Task: estimate the rVV10 result for TaMnPd6 [P4/mmm].
Answer: elastic constant C13 139.5 GPa, elastic constant C33 252.7 GPa, elastic constant C44 108.0 GPa, largest spin moment on one atom 4.117 μB, orbital moment of the most magnetic element 0.021 μB and Poisson's ratio (Hill average) 0.301

Task: estimate the PBEsol result for Fe9Al2Pt [P-3m1] (lattice fixed to that of Fe9Al2In).
Answer: elastic constant C13 81.18 GPa, elastic constant C33 303.1 GPa, elastic constant C44 47.51 GPa, largest spin moment on one atom 2.380 μB, Poisson's ratio (Hill average) 0.351 and longitudinal speed of sound in a polycrystal 5.188 km/s

Q: What does PBEsol give for K2GeBr4 [I4/mmm]?
A: The elastic constant C13 is 8.99 GPa, the elastic constant C33 is 36.17 GPa, the elastic constant C44 is 4.42 GPa, the Poisson's ratio (Hill average) is 0.319, the longitudinal speed of sound in a polycrystal is 3.030 km/s and the transverse speed of sound in a polycrystal is 1.562 km/s.

Q: What does PBEsol give for LuV2 [P6/mmm]?
A: The elastic constant C13 is 86.24 GPa, the elastic constant C33 is 144.5 GPa, the elastic constant C44 is 31.55 GPa, the Poisson's ratio (Hill average) is 0.354, the longitudinal speed of sound in a polycrystal is 4.280 km/s and the transverse speed of sound in a polycrystal is 2.037 km/s.

Task: estimate the r2SCAN result for BiGaO2S [P4mm].
Answer: elastic constant C13 62.26 GPa, elastic constant C33 142.2 GPa, elastic constant C44 31.74 GPa, Poisson's ratio (Hill average) 0.312, longitudinal speed of sound in a polycrystal 4.935 km/s and transverse speed of sound in a polycrystal 2.579 km/s

Task: estimate the r2SCAN result for B6P3AsSb2 [P3m1].
Answer: elastic constant C13 38.66 GPa, elastic constant C33 348.0 GPa, elastic constant C44 113.7 GPa, Poisson's ratio (Hill average) 0.147, Vickers hardness (empirical estimate) 18.93 GPa and longitudinal speed of sound in a polycrystal 8.060 km/s

Q: What does r²SCAN+D3(BJ) give for La2SnBr2 [P-3m1]?
A: The elastic constant C13 is 18.56 GPa, the elastic constant C33 is 19.81 GPa, the elastic constant C44 is 12.46 GPa and the Poisson's ratio (Hill average) is 0.282.

Q: What does PBEsol give for VCuGa2 [P4/mmm]?
A: The elastic constant C13 is 109.4 GPa, the elastic constant C33 is 236.1 GPa, the elastic constant C44 is 88.35 GPa, the Poisson's ratio (Hill average) is 0.272, the longitudinal speed of sound in a polycrystal is 5.693 km/s and the transverse speed of sound in a polycrystal is 3.185 km/s.

Task: estimate the r²SCAN+D3(BJ) result for LaFAt2 [R3m].
Answer: elastic constant C13 8.43 GPa, elastic constant C33 30.61 GPa, elastic constant C44 6.43 GPa and Poisson's ratio (Hill average) 0.289

Task: estimate the WC result for LaSeH [P-6m2].
Answer: elastic constant C13 38.36 GPa, elastic constant C33 155.1 GPa, elastic constant C44 50.74 GPa, median energy of the optical transitions 4.960 eV, Poisson's ratio (Hill average) 0.231 and longitudinal speed of sound in a polycrystal 4.858 km/s

Task: estimate the r²SCAN+D3(BJ) result for Ca6SO2Cl6 [P-31m].
Answer: elastic constant C13 12.23 GPa, elastic constant C33 32.76 GPa, elastic constant C44 8.34 GPa and Poisson's ratio (Hill average) 0.281

Task: estimate the PBEsol result for Mg2SnS4 [I-42m].
Answer: elastic constant C13 26.45 GPa, elastic constant C33 36.84 GPa, elastic constant C44 21.69 GPa, Poisson's ratio (Hill average) 0.313, longitudinal speed of sound in a polycrystal 3.934 km/s and transverse speed of sound in a polycrystal 2.053 km/s

Task: estimate the PBEsol result for Li2Ta2SeS3 [P3m1].
Answer: elastic constant C13 41.63 GPa, elastic constant C33 130.6 GPa, elastic constant C44 51.46 GPa, Poisson's ratio (Hill average) 0.214, longitudinal speed of sound in a polycrystal 4.850 km/s and transverse speed of sound in a polycrystal 2.926 km/s

Q: What does HISS+SOC give for InAsS4 [I-4]?
A: The elastic constant C13 is 18.07 GPa, the elastic constant C33 is 33.39 GPa, the elastic constant C44 is 17.70 GPa, the Poisson's ratio (Hill average) is 0.242, the longitudinal speed of sound in a polycrystal is 3.147 km/s and the transverse speed of sound in a polycrystal is 1.837 km/s.

Task: estimate the PBEsol result for Sr2MgTe3 [P-3m1].
Answer: elastic constant C13 28.12 GPa, elastic constant C33 65.86 GPa, elastic constant C44 27.58 GPa, Poisson's ratio (Hill average) 0.270, longitudinal speed of sound in a polycrystal 3.716 km/s and transverse speed of sound in a polycrystal 2.085 km/s

Q: What does PBEsol give for MgCdZnTe3 [P6_3mc]?
A: The elastic constant C13 is 27.57 GPa, the elastic constant C33 is 76.43 GPa, the elastic constant C44 is 11.95 GPa, the Poisson's ratio (Hill average) is 0.342, the longitudinal speed of sound in a polycrystal is 3.471 km/s and the transverse speed of sound in a polycrystal is 1.702 km/s.